## RuCp2 adsorbed on amorphous HfO2 with 6.7 OH per nm², coverage 0.84 per nm², intact
RPA@PBEsol//r2SCAN+rVV10 results
remark: not checked against measurements; one small patch, and a learned potential made the glass
adsorption energy E<sub>ads</sub> (negative = exothermic): -0.79 eV

## NO on clean Ir(111), coverage 0.98 per nm², intact
RPBE results
remark: the same calculation in r2SCAN+rVV10 missed its lab check
adsorption energy E<sub>ads</sub> (negative = exothermic): -1.51 eV

## Hf(NMe2)4 adsorbed on GaN(0001), with OH on three in four of the top Ga atoms and H2O on the rest, coverage 0.95 per nm², intact
HSE06-D3//r2SCAN+rVV10 results
remark: not checked against measurements; the slab has an unscreened polarization field; the surface is metastable, as it has a lower form; at best metastable, as a reacted form is lower in r2SCAN+rVV10
adsorption energy E<sub>ads</sub> (negative = exothermic): -0.83 eV

## SiH<sub>4</sub>–graphene adsorption complex (freestanding sheet), coverage 0.77 per nm², intact
RPBE-D3//r2SCAN+rVV10 results
remark: not checked against measurements
adsorption energy E<sub>ads</sub> (negative = exothermic): -0.20 eV

## atomic H adsorbed on a free monolayer of WS2, coverage 0.72 per nm²
rev-vdW-DF2//r2SCAN+rVV10 results
remark: not checked against measurements
adsorption energy E<sub>ads</sub> (negative = exothermic): -0.54 eV
binding energy relative to ½ H<sub>2</sub> (negative = more stable than ½ H<sub>2</sub>): 1.89 eV

## SiCl<sub>4</sub> on anatase TiO<sub>2</sub>(101) with a fluorinated surface of 5.2 terminal F and 5.2 bridging F per nm², coverage 0.86 per nm², intact
ωB97M-V//r2SCAN+rVV10 results
remark: not checked against measurements
adsorption energy E<sub>ads</sub> (negative = exothermic): -0.37 eV

## bis(N,N'-diisopropylacetamidinato)manganese adsorbed on α-cristobalite SiO2(101) with 4.9 single silanols per nm², coverage 0.61 per nm², intact
HSE06-D3//r2SCAN+rVV10 results
remark: the same calculation in r2SCAN+rVV10 missed its lab check; at best metastable, as a reacted form is lower in r2SCAN+rVV10
adsorption energy E<sub>ads</sub> (negative = exothermic): -1.21 eV

## SF<sub>4</sub> on (2×1) Si<sub>0.5</sub>Ge<sub>0.5</sub>(100) with the dimer dangling bonds saturated by hydrogen, one H per dimer atom, coverage 0.82 per nm², intact
HSE06-D3//r2SCAN+rVV10 results
remark: not checked against measurements; one random arrangement of the alloy; at best metastable, as a reacted form is lower in r2SCAN+rVV10
adsorption energy E<sub>ads</sub> (negative = exothermic): -0.30 eV

## O atom adsorbed on the clean Al(111) surface, coverage 0.91 per nm²
RPA@PBEsol//r2SCAN+rVV10 results
remark: not checked against measurements
adsorption energy E<sub>ads</sub> (negative = exothermic): -6.98 eV

## Cl atom adsorbed on the clean Ni(111) surface, coverage 1.20 per nm²
rev-vdW-DF2 results
remark: the same calculation in r2SCAN+rVV10 missed its lab check
adsorption energy E<sub>ads</sub> (negative = exothermic): -3.66 eV
binding energy relative to ½ Cl<sub>2</sub> (negative = more stable than ½ Cl<sub>2</sub>): -2.24 eV

## atomic I adsorbed on Al-terminated RuAl(100)
RPBE//rev-vdW-DF2 results
remark: the same calculation in rev-vdW-DF2 missed its lab check
E<sub>ads</sub> (negative if bound): -2.76 eV
E<sub>f</sub> (vs. HI(g), H<sub>2</sub>(g)): -1.73 eV

## acetic acid adsorbed on bare θ-TaN(0001), ending in Ta, coverage 1.12 per nm², intact
r2SCAN+rVV10 results
remark: this method missed its lab check; the surface is metastable, as it has a lower form; at best metastable, as a reacted form is lower in r2SCAN+rVV10
adsorption energy E<sub>ads</sub> (negative = exothermic): -2.85 eV

## PH<sub>3</sub> on pristine cubic (bixbyite) In<sub>2</sub>O<sub>3</sub>(111), coverage 0.56 per nm², intact
r2SCAN+rVV10 results
remark: not checked against measurements; electrons probably enter the slab's conduction band, so it's sensitive to the cell and method; a lower structure may have been missed; a bond of the surface opens
adsorption energy E<sub>ads</sub> (negative = exothermic): -0.90 eV

## HfCp2Cl2 adsorbed on bare Mo(110), coverage 0.89 per nm², intact
rev-vdW-DF2 results
remark: the same calculation in r2SCAN+rVV10 missed its lab check; at best metastable, as a reacted form is lower in r2SCAN+rVV10
adsorption energy E<sub>ads</sub> (negative = exothermic): -2.12 eV

## O atom adsorbed on the clean Ti(0001) surface, coverage 0.84 per nm²
RPBE results
remark: the same calculation in r2SCAN+rVV10 missed its lab check; the slab's magnetism is unchecked
adsorption energy E<sub>ads</sub> (negative = exothermic): -8.43 eV
binding energy relative to ½ O<sub>2</sub> (negative = more stable than ½ O<sub>2</sub>): -5.53 eV

## CH<sub>4</sub> on CH<sub>3</sub>-precovered Rh(111) (7.9 CH<sub>3</sub>/nm²), 1.01 nm² cell
optB88-vdW//rev-vdW-DF2 results
remark: the same calculation in rev-vdW-DF2 missed its lab check on clean surfaces; the search may have missed a lower arrangement of the layer
E<sub>ads</sub> (negative if bound): -0.17 eV
change in adsorption energy relative to the clean surface (positive = weaker binding): 0.02 eV